Computed values

Q: What does DD-PBE0 on HSE06 geometries give for the cobalt interstitial complexed with a substitutional gallium atom in silicon (charge 0, spin 1, about C3v symmetry, nucleus: Si with 4 Si at 2.34 to 2.39 Å and 1 Co at 2.45 Å, 2.45 Å from the atom with the most spin, mean of 3 alike) (remark: the isotropic part lacks core polarization)?
A: The ²⁹Si a_iso is -4.43 MHz and the axial component b of the ²⁹Si hyperfine tensor (A∥ = a + 2b) is 1.09 MHz.

Q: What does harmonic transition-state theory on RPBE//rev-vdW-DF2 give for Rh(CH2CHCH2)2* dissociation into Rh(CH2CHCH2)* and CH2CHCH2* on Rh(100)?
A: The decadic logarithm of the forward rate coefficient in s⁻¹ at 200 °C is 10.3, the decadic logarithm of the forward rate coefficient in s⁻¹ at 300 °C is 10.8, the decadic logarithm of the forward rate coefficient in s⁻¹ at 400 °C is 11.1 and the log10 k_b (s⁻¹ per site, unit coverages) at 300 °C is 9.1.

Task: estimate the DFT-r2SCAN result for Cr at the Σ11 (113) symmetric tilt grain boundary about [1-10] in bcc Mo (one solute atom per 0.99 nm²) (remark: only its sign was checked against measurements).
Answer: Rice-Wang change in work of separation per solute atom, solute at its most stable site on either fracture surface (negative if embrittling) 0.09 eV and change in work of separation per area, solute in the most favourable surface site on either side of the fracture 0.01 J m-2

Q: What does r²SCAN with semicore states give for an In atom (bonded to 5 O at 2.05 to 2.19 Å) in a-In–Ga–Zn–O with cation ratio In:Ga:Zn = 1:4:1 (defect-free, quenched sample 7) (remark: such values missed their lab check, which had only other elements; a learned potential made the glass)?
A: The QCC C_Q for In-115 is -152 MHz.

Q: What does r²SCAN with a full core hole give for an O atom (neighbours Ga at 1.85 Å (which has 5 O), Ga at 1.89 Å (4 O), Ga at 1.90 Å (5 O); 2.39 Å from the defect) at an O vacancy (charge +2; the missing O was bonded to 4 Ga; nearest metals Ga at 2.0 Å, Ga at 2.1 Å, Ga at 2.5 Å, Ga at 2.7 Å and Ga at 3.1 Å) in amorphous Ga2O3 (remark: such values missed their lab check; a learned potential made the glass)?
A: The shift in the O K-edge absorption threshold with respect to the same atom without the defect is 0.51 eV and the shift in the center of gravity of the O K-edge absorption relative to the same atom without the defect is 0.28 eV.

Q: What does DFT-r2SCAN give for an O atom (bonded to 2 Ga and 1 Zn; 2.01 Å from the defect) at interstitial H (charge +1; as a hydroxyl; nearest metals Zn at 2.4 Å, Zn at 2.5 Å, Zn at 2.5 Å, Ga at 3.0 Å and Zn at 3.0 Å) in amorphous Ga-Zn oxide (Ga:Zn = 1:1) (remark: such values missed their lab check; a learned potential made the glass)?
A: The C_Q (e²qQ/h) of ¹⁷O is -3.56 MHz and the asymmetry η_Q of the quadrupole coupling tensor is 0.29.

Q: What does DFT-HSE06 give for an As vacancy near the interface of pseudomorphic In0.5Ga0.5P on GaAs(001) (4.9 Å into the GaAs from interface 1, at a site bonded to 4 Ga) (remark: one site in one model; a metastable level; this method missed its lab check; includes rebonding)?
A: The optical (vertical) defect level for charge 0 → -1, referenced to the valence band edge of GaAs is 1.10 eV, the energy gained by relaxing the defect in charge state -1 from the geometry of charge state 0 is 0.45 eV, the optical (vertical) defect level for charge -1 → 0, referenced to the valence band edge of GaAs is 0.12 eV, the energy gained by relaxing the defect in charge state 0 from the geometry of charge state -1 is 0.53 eV and the ΔQ (0/-1) is 13.8 amu^½ Å.

Q: What does HSE06 band edges on the r²SCAN+rVV10 line-up give for an m-phase (P21/c) ZrO2(001) capacitor with Pt(110) top and bottom electrodes shorted together (8 cation planes thick, clamped to the polar phase's lattice, twofold axis a along the polar phase's long axis, fcc Pt strained to fit the film, abrupt single-domain model) (remark: this method missed its lab check; the electrode is strained by up to 5.3%; an electrode reconstructed)?
A: The average electron Schottky barrier of the top and bottom interfaces is 2.12 eV and the hole barrier height averaged over both interfaces is 3.17 eV.